PBEsol predicts that a (001)-oriented surface of Ti2Nb2C3 (space group C2/m) (t_film = 5.3 Å) has a density of states within about 0.2 eV of the Fermi level of 0.853 states/eV per atom. HLE17 predicts that a (110)-oriented surface of IrNi3B2 (space group C2/m) (t_film = 10.1 Å) has a density of states within about 0.2 eV of the Fermi level of 0.527 states/eV per atom. HSE06 gives a (010)-oriented surface of Ti2WCu4Al (space group P21/m) (t_film = 6.7 Å) a density of states within about 0.2 eV of the Fermi level of 0.427 states/eV per atom. PBEsol predicts that V2Co2Au (space group P4/mbm) has a density of states within about 0.2 eV of the Fermi level of 1.069 states/eV per atom, a shear modulus (Hill average) of 89.06 GPa, a Young's modulus (Hill average) of 236.7 GPa, an elastic constant C11 of 341.5 GPa, an elastic constant C12 of 175.6 GPa and an elastic constant C13 of 167.4 GPa. r²SCAN+rVV10 gives a (100)-oriented surface of Hf6C3N2O (space group C2/m) (t_film = 13.7 Å) a density of states within about 0.2 eV of the Fermi level of 0.224 states/eV per atom. PBEsol gives the (110) surface of PdNiIn2 (space group Fm-3m) (6.8 Å film) a density of states within about 0.2 eV of the Fermi level of 0.597 states/eV per atom. r²SCAN+rVV10+SOC predicts that the (010) surface of HfPdSi2 (space group Pmc21) (13.9 Å film) has a density of states within about 0.2 eV of the Fermi level of 0.562 states/eV per atom. PBEsol predicts that a (001)-oriented surface of CaAlF6 (space group Fm-3m) (t_film = 12.1 Å) has a density of states within about 0.2 eV of the Fermi level of 1.520 states/eV per atom. HSE06 predicts that a (100)-oriented surface of CoSn4 (space group P4/nbm) (t_film = 9.3 Å) has a density of states within about 0.2 eV of the Fermi level of 0.469 states/eV per atom. BEEF-vdW gives La2RhSn4 (space group Amm2) a density of states within about 0.2 eV of the Fermi level of 0.576 states/eV per atom. LDA gives a (11-20)-oriented surface of LaYGa2Al2 (space group P-3m1) (t_film = 8.6 Å) a density of states within about 0.2 eV of the Fermi level of 0.604 states/eV per atom. PBEsol predicts that a (311)-oriented surface of Pd2Si (space group Fm-3m) (t_film = 11.9 Å) has a density of states within about 0.2 eV of the Fermi level of 0.387 states/eV per atom. PBEsol gives a (001)-oriented surface of Zr2Ag4Zn3 (space group Fmmm) (t_film = 13.4 Å) a density of states within about 0.2 eV of the Fermi level of 0.600 states/eV per atom. PBEsol predicts that the (110) surface of Ti2TaMn (space group P4/mmm) (8.4 Å film) has a density of states within about 0.2 eV of the Fermi level of 1.022 states/eV per atom. r2SCAN predicts that a (11-20)-oriented surface of Ni3Si4 (space group R-3m) (t_film = 3.6 Å) (remark: doubtful) has a density of states within about 0.2 eV of the Fermi level of 0.489 states/eV per atom. mTASK predicts that a (110)-oriented surface of RhSn4 (space group Ccce) (t_film = 11.1 Å) has a density of states within about 0.2 eV of the Fermi level of 0.328 states/eV per atom.